First-principles data

Formula, Symmetry, Method, Mean interband ε″ (800–2500 nm)
Sc2CrRh5B2, P4/mbm, DFT-r2SCAN, 42
Sc3MgPd4, I4/mmm, DFT-r2SCAN, 24
Ti4CSb, #15, DFT-r2SCAN, 35
Y2Au4ZnSi3, #115, DFT-r2SCAN, 29
ScRuIn5, #123, DFT-r2SCAN, 29
Sr2Cu6As3, #189, DFT-r2SCAN, 11
Au5Zn2, Ibam, DFT-r2SCAN, 53
Ti4NbRu5, #123, DFT-r2SCAN, 28
Cu3Au4Al, #139, DFT-r2SCAN, 18
YTiAs, #129, DFT-r2SCAN, 22
BaPdCuP2, I-4m2, DFT-r2SCAN, 12
WRhZn, #129, DFT-r2SCAN, 33
NbRh3Al2, P4/mmm, DFT-r2SCAN, 23
MoZn3, #65, DFT-r2SCAN, 36
V2FeAl, #139, DFT-r2SCAN, 40
Ca3Y3Si4, #38, DFT-r2SCAN, 15